tetragonal MgSrRb2Sb2 (P-4m2, #115) by DFT-r2SCAN → lowest zone-center optical phonon frequency (negative if imaginary) 50.95 cm⁻¹, Tr(κ_L)/3 at 300 K 0.746 W/(m·K), lattice contribution to the thermal conductivity normal to the c axis at 300 K 0.804 W/(m·K), lattice thermal conductivity κ_L along c at 300 K 0.629 W/(m·K), average lattice thermal conductivity of the isotopically pure crystal at 300 K 0.748 W/(m·K)
rhombohedral ordered ZnS0.6Te0.4 (R3m, #160) by DFT-r2SCAN → lowest zone-center optical phonon frequency (negative if imaginary) 35.09 cm⁻¹, Tr(κ_L)/3 at 300 K 8.236 W/(m·K), lattice contribution to the thermal conductivity normal to the c axis at 300 K 9.389 W/(m·K), average lattice thermal conductivity of the isotopically pure crystal at 300 K 8.488 W/(m·K)
Hg4ZnSe2Te3 (R3m), -1% biaxial strain in the (11-20) plane by GAM → lowest zone-center optical phonon frequency (negative if imaginary) 15.69 cm⁻¹
monoclinic PbSn2GeSe2Te2 (Pm, #6), (001) in-plane biaxial strain of -1.6% by rVV10 → lowest zone-center optical phonon frequency (negative if imaginary) 16.89 cm⁻¹
In3AlP3Sb (Cm), on the lattice of Ga3AlP3Sb by DFT-r2SCAN → lowest zone-center optical phonon frequency (negative if imaginary) -28.41 cm⁻¹
tetragonal V3NbPt4 (I4/mmm, #139), using the Co4NbV3 cell parameters by DFT-r2SCAN → lowest zone-center optical phonon frequency (negative if imaginary) 123.6 cm⁻¹
rhombohedral elemental gallium (R-3m, #166), at 2 GPa by DFT-PBEsol → lowest zone-center optical phonon frequency (negative if imaginary) 11.43 cm⁻¹
orthorhombic dicalcium stannate (Pbam, #55), at 3 GPa by DFT-PBEsol → lowest zone-center optical phonon frequency (negative if imaginary) 105.9 cm⁻¹, ⟨ε_∞⟩ 4.006, directionally averaged long-wavelength refractive index 2.002
monoclinic CaOCl (C2/m, #12) by HSE06+D3 → lowest zone-center optical phonon frequency (negative if imaginary) 94.60 cm⁻¹
cubic TiMg2Se4 (Fd-3m, #227), at 1.5 GPa by DFT (LDA) → lowest zone-center optical phonon frequency (negative if imaginary) 53.87 cm⁻¹
monoclinic zinc tungsten oxide (P2/c, #13) by DFT-r2SCAN → lowest zone-center optical phonon frequency (negative if imaginary) 87.19 cm⁻¹
trigonal In2PN (P3m1, #156) by DFT-r2SCAN → lowest zone-center optical phonon frequency (negative if imaginary) 35.03 cm⁻¹
orthorhombic PtSi (Pnma), +1% uniaxial strain along [001] by DFT-PBEsol → lowest zone-center optical phonon frequency (negative if imaginary) 12.90 cm⁻¹
tetragonal zinc tin antimonide (I-42d, #122) by SevenNet-0+D3(BJ) (machine-learned potential) → lowest zone-center optical phonon frequency (negative if imaginary) 39.84 cm⁻¹
orthorhombic CoZrMg (Cmcm, #63), at 3 GPa by PET-OMat-S (machine-learned potential) → lowest zone-center optical phonon frequency (negative if imaginary) 95.27 cm⁻¹
tetragonal ordered Cs0.5Rb1.5Se (P-4m2, #115) by DFT-PBEsol → lowest zone-center optical phonon frequency (negative if imaginary) 44.41 cm⁻¹, ⟨ε_∞⟩ 3.481, directionally averaged long-wavelength refractive index 1.866
monoclinic Cd3LiCsO4 (Cm, #8) by DFT-PBEsol → lowest zone-center optical phonon frequency (negative if imaginary) 55.21 cm⁻¹
tetragonal ordered Cd0.75Mg0.25Se (I-42m, #121) by DFT-PBEsol → lowest zone-center optical phonon frequency (negative if imaginary) 45.22 cm⁻¹
tetragonal AlFe2Si (P4/mmm, #123), (100) in-plane biaxial strain of -3.6% by DFT-r2SCAN → lowest zone-center optical phonon frequency (negative if imaginary) 237.4 cm⁻¹
rhombohedral GeBi2Te4 (R-3m, #166), -3.6% strain applied along the [1-100] axis by DFT (LDA) → lowest zone-center optical phonon frequency (negative if imaginary) 34.32 cm⁻¹
monoclinic PtLi2Na2O4 (C2/m, #12) by DFT-PBEsol → lowest zone-center optical phonon frequency (negative if imaginary) 155.9 cm⁻¹, ⟨ε_∞⟩ 4.302, directionally averaged long-wavelength refractive index 2.074
monoclinic PdGeS4 (P2/m, #10) by optPBE-vdW → lowest zone-center optical phonon frequency (negative if imaginary) 121.8 cm⁻¹
B1 lead(II) telluride, +1.2% strain applied along the [111] axis by SevenNet-0 (machine-learned potential) → lowest zone-center optical phonon frequency (negative if imaginary) 45.63 cm⁻¹
GeBi2SeTe3 (R3m), +3.6% biaxial strain in the (11-20) plane by BEEF-vdW → lowest zone-center optical phonon frequency (negative if imaginary) 20.18 cm⁻¹